DFT results

Calculations on the reaction Mo(N(CH3)2)2(NH2)* → Mo(N(CH3)2)2(NH)* + H* on Mo/N-terminated β-Mo2N(001) with harmonic transition-state theory on RPBE//rev-vdW-DF2 yield a log₁₀ of the forward rate constant kf (s⁻¹) at 200 °C of -3.2, a log₁₀ of the forward rate constant kf (s⁻¹) at 300 °C of -0.5, a log₁₀ of the forward rate constant kf (s⁻¹) at 400 °C of 1.4 and a common logarithm of the rate constant of the back reaction in s⁻¹ per site, at 300 °C and unit coverages of 3.0.